Crystal	Symmetry	System	Theory	Remark	Result
KCsO	C2/m, No. 12	-	GGA-PBEsol	-	min. optical phonon freq. at Γ (imag. as negative) 47.27 cm⁻¹
Y4Ag	I4/mmm	neutral Ag interstitial, 25-atom cell	WC	-	mean density of states in a window of roughly ±0.4 eV centred on EF 1.371 states/eV per atom
Fe13Sn3	Pm-3m	-	r²SCAN	-	mean density of states in a window of roughly ±0.4 eV centred on EF 0.581 states/eV per atom; spin polarization near the Fermi level -43.15 %; maximum local spin moment 2.898 Bohr magnetons
NbSnPt2S8	C2/m	neutral Sn-on-Pt antisite, 24-atom cell	r2SCAN+rVV10	-	average outward movement of the atoms coordinating the defect site 0.151 Å; largest atomic shift in the host crystal 0.158 Å
Ti₂Hf₅C₇	C2/m, No. 12	Si_C center (site 2 of 4), 1 in 21	HSE	-	energy of substitution 3.5 eV
brownmillerite Al₂Ca₂O₅	-	Ag_Al center (6-fold site), 25% Ag	mBJ	-	calculated maximum gap around the Fermi energy 3.476 eV; calculated energy separation between the highest filled and lowest empty states 1.485 eV
Y2Rh2Zn	C2/c	(100) surface, 4.8 Å film	HSE	-	mean density of states in a window of roughly ±0.2 eV centred on EF 0.538 states/eV per atom
calcite-type YbBO₃	-	neutral V_B center, 40-atom cell	HSE	4f levels left out; 4f moments left out	calculated maximum gap around the Fermi energy 3.823 eV; calculated energy separation between the highest filled and lowest empty states 2.050 eV; net magnetic moment of the simulation cell (spin only) 3 Bohr magnetons; maximum local spin moment 0.758 Bohr magnetons
TiW2NbO8	Pmm2	-	PBEsol+DMFT	-	maximum long-time d-shell magnetic moment in the paramagnetic phase 0.214 Bohr magnetons; largest unscreened (instantaneous) d-shell local moment 1.459 Bohr magnetons
ZnCd₂SeTe₂	Cm, No. 8	-	HSE	-	calculated maximum gap around the Fermi energy 1.690 eV; calculated energy separation between the highest filled and lowest empty states 1.690 eV
ordered BiSbS₁.₅Te₁.₅	C2/m, No. 12	neutral V_S center (6-fold site), 30-atom cell, from the pure elements	r2SCAN+D3(BJ)	-	E_form 2.4 eV
W₂MnB₄	Immm, No. 71	-	BEEF-vdW	-	magnetization M 0.3 Bohr magnetons per atom
Al₅Fe₃	P4/mmm, No. 123	-	SCAN+rVV10	-	mean density of states in a window of roughly ±0.2 eV centred on EF 0.349 states/eV per atom
Ir₃Si	I4/mcm, No. 140	(101) slab, 6.6 Å film	HSE	-	mean density of states in a window of roughly ±0.2 eV centred on EF 0.471 states/eV per atom
VMoSe₄	Pmma, No. 51	-	BEEF-vdW	-	ΔEf -0.6 eV per atom
ReMoS₂Te₂	Imm2, No. 44	(110) slab, 15.0 Å film	GGA-PBEsol	-	WF 4.8 eV
TaTlRbSBr₅	Imm2, No. 44	-	r²SCAN	-	calculated band-gap energy 2.0 eV
AuCsTe₂Se	C2/c, No. 15	-	r²SCAN	-	calculated direct band gap 0.958 eV
GaPdRhTi	I4̄m2, No. 119	neutral Ti_Ga center, 32-atom cell	r2SCAN+SOC	doubtful: the average over energy may be far from the value at the Fermi level itself, and can even change the other way	mean density of states in a window of roughly ±0.4 eV centred on EF 0.517 states/eV per atom
AlCuPd₂	I4/mmm, No. 139	(100) slab, 12.0 Å film	HSE	doubtful: it includes the strain energy of another functional's geometry	γ_surf 1.6 J m⁻²
Mg3La	P63/mmc	(0001) surface, 5.2 Å film	PET-OMat-S (machine-learned potential)	-	γ_surf 0.7 J m⁻²
NiZrGeAs	P4/nmm	(100) surface, 3.7 Å film	HSE	-	WF 4.2 eV
TaHf₂S₅Te	P1, No. 1	Se_S center (site 2 of 5), 1 in 20	rVV10	-	mean density of states in a window of roughly ±0.4 eV centred on EF 0.365 states/eV per atom
FeGaGe	Fddd	Sn substituting for Ge, 1 in 12	GGA-PBEsol	-	cell length a 4.764 Å; b lattice parameter 8.574 Å; lattice parameter c 16.40 Å; mean distance between the dopant and its 15 nearest neighbours 2.926 Å; volume change per atom 1.327 %